DFT results

Formula	System	Functional	Remark	Rate of change of the formation energy with equibiaxial tensile strain in (001), charge +1, Fermi level at the top of the valence band [meV/%]	∂E_form/∂ε for [100] uniaxial loading with free lateral relaxation, tensile strain positive, charge +1, Fermi energy at the VBM [meV/%]
monoclinic Ga2O3	(Be(Ga)–Cl(O)) defect complex, energetically preferred configuration in each charge state	HSE06	the supercell may bias an open shell's anisotropy; not checked against measurements	-17	-16
argutite (GeO2)	Rh(Ge) defect, energetically preferred configuration in each charge state	DD-r2SCAN	the supercell may bias an open shell's anisotropy; not checked against measurements	-36	-10